{"formula": "amorphous InGaZnO4 of low density (4.75 g/cm³)", "case": "Zn atom (bonded to 4 O; 3.09 Å from the defect) at interstitial H (charge -1; as H on metal; nearest metals In at 1.8 Å, Ga at 3.0 Å, Ga at 3.0 Å, In at 3.0 Å and Zn at 3.1 Å)", "xc": "LAK on r²SCAN geometries", "remark": "such values missed their lab check; a learned potential made the glass; usually not the lowest form at this charge", "⁶⁷Zn quadrupolar coupling constant C_Q [MHz]": 41.3}
{"formula": "the gas-phase dissociation Au(PF3) → Au + PF3", "xc": "PBE0-D3(BJ)//ωB97X-D3(BJ)", "remark": "not checked against measurements", "BDE(0 K) [eV]": 0.81}
{"formula": "aluminum nitride", "case": "N_i, in the q = +3 charge state", "xc": "r²SCAN", "remark": "such values missed their lab check, which had only other elements", "initial-state Al 2p core-level binding energy shift relative to the pristine crystal for an atom 2.3 Å from the defect center [eV]": 1.84, "mean initial-state Al 2p binding energy shift of 2 atoms at 2.4 Å from the defect centre, relative to the pristine crystal [eV]": 2.19, "mean initial-state Al 2p binding energy shift of 2 atoms at 3.0 Å from the defect centre, relative to the pristine crystal [eV]": 1.26, "initial-state Al 2p core-level binding energy shift relative to the pristine crystal for an atom 3.1 Å from the defect center [eV]": 1.88, "initial-state Al 2p core-level binding energy shift relative to the pristine crystal for an atom 3.2 Å from the defect center [eV]": 1.33}
{"formula": "ruthenium aluminide", "sg": "Pm-3m", "case": "random distribution of Ru on the Al sublattice, concentration 12% on the aluminum sublattice, 6.1 per 100 sites overall", "xc": "PBEsol", "ρ [g/cm³]": 8.58, "volume dilatation referred to a perfect lattice of as many sites (uncertain by no less than 0.5 percentage points) [%]": 0.6}
{"formula": "vacancy of S beside a vacancy of S in free-standing monolayer PdS2 (pentagonal)", "xc": "dielectric-dependent range-separated hybrid r²SCAN", "remark": "such values missed their lab check", "(+1/0) defect level above the top of the valence band [eV]": 0.62, "(+1/0) defect level below the bottom of the conduction band [eV]": 2.14, "vacuum-referenced (+1/0) charge transition level [eV]": -5.91, "(0/−1) defect level above the top of the valence band [eV]": 2.03, "(0/−1) defect level below the bottom of the conduction band [eV]": 0.73, "vacuum-referenced (0/-1) charge transition level [eV]": -4.50}
{"formula": "hafnium silicate", "sg": "I41/amd", "case": "Mn_Hf, energetically preferred configuration in each charge state", "xc": "HSE06", "remark": "the supercell may bias an open shell's anisotropy; not checked against measurements", "ΔE_f (q = 0) at a hydrostatic volume change ΔV/V_0 = -1.5% [meV]": -143, "ΔE_f (q = 0) at a hydrostatic volume change ΔV/V_0 = +1.5% [meV]": 120, "change in defect formation energy at -2% biaxial strain in the (001) plane for charge state 0 [meV]": -546, "change in defect formation energy at +2% biaxial strain in the (001) plane for charge state 0 [meV]": 381, "strain-induced shift in formation energy for the lowest-energy defect orientation, uniaxial stress along [100], -1% strain, q = 0 [meV]": -126, "strain-induced shift in formation energy for the lowest-energy defect orientation, uniaxial stress along [100], +1% strain, q = 0 [meV]": 105}
{"formula": "one silver atom on a free-standing, defect-free graphene sheet", "xc": "r²SCAN+rVV10", "remark": "not checked against measurements", "penetration barrier through the sheet from the landing site [eV]": 11.24}
{"formula": "gas-phase dissociative ionization e⁻ + SeMe(NHMe) → SeMe + NHMe⁺ (rearranged) + 2 e⁻", "xc": "CCSD(T)//ωB97X-D3(BJ)", "remark": "not checked against measurements", "thermodynamic energy threshold E_thr at 0 K [eV]": 8.20}
{"formula": "the 180° domain wall on (010) in polar orthorhombic (Pca21) HfO2", "case": "with the tetragonal pattern reversed and the polar layers shifted by half a cell, strained across the polar axis by 0% along a and -3% along b", "xc": "r²SCAN+rVV10", "remark": "not checked against measurements", "change in polarization across the wall, with oxygen staying in its cation tetrahedron [μC cm⁻²]": 118.8, "excess length normal to the domain wall [pm]": 7}
{"formula": "missing oxygen atom in the amorphous In2O3 network", "case": "180-atom model no. 6", "xc": "HSE06 (relaxed in HSE06) + transition-state theory with r²SCAN prefactors", "remark": "a learned potential made the glass; not checked against measurements; the highest saddle's energy is only estimated; corrected for the glass's own relaxation", "log₁₀(D / cm² s⁻¹) in charge state +2 at 100 °C": -15.7, "log₁₀(D / cm² s⁻¹) in charge state +2 at 200 °C": -12.6, "log₁₀(D / cm² s⁻¹) in charge state +2 at 300 °C": -10.7, "log₁₀(D / cm² s⁻¹) in charge state +2 at 400 °C": -9.3}
{"formula": "polar orthorhombic (Pca21) HfO2 with La on 3.12% of the cation sites and Ta on 3.12% of the cation sites", "case": "stress-free, one quasi-random Hf30LaTaO64 cell, single domain, axis 1 the long one and 3 along the polarization as counted from fluorite", "xc": "PBEsol", "remark": "not checked against measurements", "elastic stiffness C11 [GPa]": 371, "elastic stiffness C22 [GPa]": 391, "elastic stiffness C33 [GPa]": 375, "elastic stiffness C23 [GPa]": 132, "elastic stiffness C13 [GPa]": 114, "elastic stiffness C12 [GPa]": 148}
{"formula": "amorphous In-Ga-Zn oxide (In:Ga:Zn = 10:1:1)", "case": "O atom (neighbours Zn at 1.94 Å (which has 4 O), In at 2.03 Å (4 O), In at 2.03 Å (6 O)), defect-free, quenched sample 4, rearranged to a lower form, 1 eV broadening, energy scale calibrated to ZnO's measured peak", "xc": "r²SCAN with half a core hole", "remark": "such values missed their lab check; a learned potential made the glass", "oxygen K-edge photoabsorption onset (defined by σ reaching 0.25 Mb) [eV]": 531.22, "normalized first moment of the O K-edge XAS spectrum over 528–548 eV [eV]": 538.48, "photon energy of the 1st of 2 absorption maxima at the oxygen K edge [eV]": 533.5, "absorption peak position E_peak at the O K edge (peak 2 of 2) [eV]": 536.2}
{"formula": "a-Al2O3 (7.2 OH/nm²)", "case": "I atom (bonded to Hf, and to Al of the surface) of intact adsorbed HfI4, adsorbate coverage of 0.90 per nm²", "xc": "PBEsol ΔSCF on r²SCAN+rVV10 geometries", "remark": "its lab check passed, but had no case like this; one small patch, and a learned potential made the glass; the surface is metastable, as it has a lower form; a bond of the surface opens", "I 3d5/2 core-level binding energy (CLBE, from the surface's pre-adsorption vacuum level, aligned to one measured peak) [eV]": 624.01}
{"formula": "C-type scandium oxide", "case": "V_O, energetically preferred configuration in each charge state", "xc": "HSE06", "remark": "the supercell may bias an open shell's anisotropy; not checked against measurements", "thermodynamic transition level ε(+2/+1) relative to the valence band maximum at a hydrostatic volumetric strain of -1.5% [eV]": 3.408, "thermodynamic transition level ε(+2/+1) relative to the valence band maximum at a hydrostatic volumetric strain of +1.5% [eV]": 3.494, "charge transition level ε(+2/+1) relative to the VBM at -2% biaxial strain in the (001) plane, most favorable defect orientation [eV]": 3.341, "charge transition level ε(+2/+1) relative to the VBM at +2% biaxial strain in the (001) plane, most favorable defect orientation [eV]": 3.440, "Fermi level above E_V at which the stable charge state changes between +2 and +1, for the lowest-energy defect orientation at -1% strain under uniaxial stress along [110] [eV]": 3.442, "Fermi level above E_V at which the stable charge state changes between +2 and +1, for the lowest-energy defect orientation at +1% strain under uniaxial stress along [110] [eV]": 3.461}
{"formula": "4H-silicon carbide", "sg": "P63mc", "case": "Mn_Si, 4H polytype, charge 0, spin 3/2, on the hexagonal site of Si, about C3v symmetry, nucleus: Si with 4 C at 1.85 to 1.89 Å, 3.09 Å from the atom with the most spin, mean of 3 alike", "xc": "r²SCAN on HSE06 geometries", "remark": "may be spin-contaminated; the isotropic part lacks core polarization", "isotropic part of the ²⁹Si hyperfine tensor [MHz]": -2.65, "²⁹Si dipolar hyperfine coupling T (A∥ = a_iso + 2T) [MHz]": -0.49}
{"formula": "strontium-doped Hf0.5Zr0.5O2 in the polar Pca2_1 phase, Sr on 3.12% of cation sites with compensating V_O on 1.56% of O sites", "case": "at zero stress, one Zr16Hf15SrO63 SQS realization, spatially uniform switching, roles of polar and spacer layers exchanged", "xc": "r²SCAN+rVV10", "remark": "this method missed its lab check; real films switch at far lower fields", "forward-switching intrinsic E_c, from the steepest gradient of the energy–polarization path [MV/cm]": 11.0, "E_c (intrinsic, max. path slope, backward) [MV/cm]": 10.3}
{"formula": "elementary step AlH(CH3)2* + TiI4* → AlH(CH3)2I* + TiI3* on Al-terminated Al3Ti(110)", "xc": "rev-vdW-DF2", "remark": "this method puts whole depositions too far uphill; a bond is so stretched that an adsorbate may be little more than its pieces", "reaction energy with each species adsorbed separately [eV]": -0.12}
{"formula": "GaEt3 adsorbed on hydroxylated anatase TiO2(001), with 4.7 terminal OH per nm²", "case": "molecularly adsorbed at 0.78 per nm²", "xc": "r²SCAN+rVV10", "remark": "not checked against measurements; the real surface's reconstruction is left out", "adsorption energy (negative if bound) [eV]": -1.04}
{"formula": "pristine Cu(111)", "case": "surface Cu atom (bonded to 9 Cu, and to Cl of the adsorbate; 0.1 Å above the adsorbate-free surface's top heavy atom; one of 4 alike) beside reacted MoOCl4 (split into Cl3MoO (on Cu) and Cl (on Cu)), adsorbate coverage of 1.14 per nm²", "xc": "r²SCAN+rVV10", "remark": "other products may be lower", "length of the shortest copper–copper bond [Å]": 2.50, "largest bonded Cu–Cu distance [Å]": 2.57, "r(Cu_surf–Cl_ads) [Å]": 2.55}
{"formula": "low-cristobalite SiO2(101) (single-silanol coverage: 4.9 nm⁻²)", "case": "band of the O-H stretch of hydrogen-bonded OH bonded to Si (the 2nd highest in wavenumber of 3 such; one mode per cell) at the reacting site after the step O-H* + Si(nPr)(OMe)3 → O-Si(nPr)(OMe)2* + MeOH, supercell cross-section 1.6 nm²", "xc": "rev-vdW-DF2", "remark": "such values missed their lab check in r2SCAN+rVV10; the product may have lower forms", "harmonic wavenumber [cm-1]": 3411}
{"formula": "one selenium atom on free-standing single-layer hexagonal BN containing a single boron vacancy", "xc": "transition-state theory on r²SCAN+rVV10", "remark": "not checked against measurements; only between two bound sites, not for getting free; leaving the opening costs more; rough, by a factor of ten or more; no tunnelling", "log10 of the hopping rate in 1/s over the barrier through the sheet, from the landing position at 25 °C": -45.2, "log10 of the prefactor for crossing the barrier through the sheet in s⁻¹ (from where it lands, 25 °C)": 12.6, "log10 of the hopping rate in 1/s over the barrier through the sheet, from the landing position at 400 °C": -13.0, "log10 of the prefactor for crossing the barrier through the sheet in s⁻¹ (from where it lands, 400 °C)": 12.6}
{"formula": "RuSi", "sg": "Pm-3m", "case": "free-standing 0.21 nm thick (110) film, 1 atomic layer, 300 K, current along [001]", "xc": "PBEsol on rescaled r²SCAN geometries", "remark": "not checked against measurements", "Sharvin conductance per unit width [G₀/nm]": 3.98, "ballistic Landauer conductance per cross-sectional area G/A [×10¹⁵ S/m²]": 1.50, "conductance per unit cross section relative to bulk in the ballistic limit": 3.30, "conductivity ratio σ/σ_bulk assuming equal, constant relaxation times": 1.48, "G↑/(G↑ + G↓) in the ballistic limit (↑ = majority spin) [%]": 36}
{"formula": "H-covered GaN(0001)-2×2 with N adatoms", "case": "reaction Ga(CH3)3(g) + H* → Ga(CH3)2* + CH4(g) (exchange with a surface group; the molecule's C atom bonds to the surface group's H atom, and the rest of the molecule stays on the surface) at a surface N adatom, 1.05 nm² cell", "xc": "transition-state theory on RPBE//r²SCAN+rVV10", "remark": "not checked against measurements; a lower path may exist", "log₁₀ of the rate of crossing the barrier from the gas, per free site, in s⁻¹, at p = 1 Torr and T = 700 °C": -6.8, "log₁₀ of the rate of crossing the barrier from the gas, per free site, in s⁻¹, at p = 1 Torr and T = 900 °C": -5.5, "log₁₀ of the rate of crossing the barrier from the gas, per free site, in s⁻¹, at p = 1 Torr and T = 1100 °C": -4.5}
{"formula": "unsupported 6-cation-layer ZrO2 (001) slab cleaved from the tetragonal P42/nmc phase", "case": "reference cell for hkl: 3.6 × 3.6 × 5.2 Å, O → NH substitutions per face: 2 per 26 Å²", "xc": "r²SCAN+rVV10", "remark": "the same calculation in HSE06 missed its lab check; sensitive to the arrangement of H; the k-mesh can miss a band edge", "bulk-referenced ionization potential (average of the two surfaces) [eV]": 6.16}